* F8SnSr2 in No. 12: r2SCAN lowest optical-branch frequency at the BZ center (negative for an imaginary mode) 92.15 cm^-1
* CaMnO8S2 in No. 12: B3LYP lowest optical-branch frequency at the BZ center (negative for an imaginary mode) 59.58 cm^-1
* GaLaSe2 in No. 4, P = 1 GPa: PET-OMAD-S (machine-learned potential) lowest optical-branch frequency at the BZ center (negative for an imaginary mode) 27.19 cm^-1
* ScCuOTe in P4/nmm: r2SCAN lowest optical-branch frequency at the BZ center (negative for an imaginary mode) 52.00 cm^-1, mean κ_lat (T = 300 K) 2.141 W/(m·K), lattice thermal conductivity κ⊥ (normal to c) at room temperature 2.800 W/(m·K), κL,c(300 K) 0.823 W/(m·K), direction-averaged lattice contribution to the thermal conductivity at room temperature with every element isotopically pure 2.147 W/(m·K)
* Ca2AuAg in P4/mmm: optPBE-vdW lowest optical-branch frequency at the BZ center (negative for an imaginary mode) 41.02 cm^-1
* Mo2O8Zr in No. 15, [010] axis strained uniaxially by -1.6%: PBEsol lowest optical-branch frequency at the BZ center (negative for an imaginary mode) 60.14 cm^-1, mean electronic dielectric constant ε∞ 5.024, zero-frequency electronic refractive index (directional average) 2.241
* TaMo5 in P2/m, +1% uniaxial strain along [100]: PBEsol (remark: doubtful: it relaxed to a cell whose proportions differ from the given one's by over 8%) lowest optical-branch frequency at the BZ center (negative for an imaginary mode) 162.5 cm^-1
* AlNi2Ta in No. 225, +0.5% (001) biaxial strain: HSE06 lowest optical-branch frequency at the BZ center (negative for an imaginary mode) 131.1 cm^-1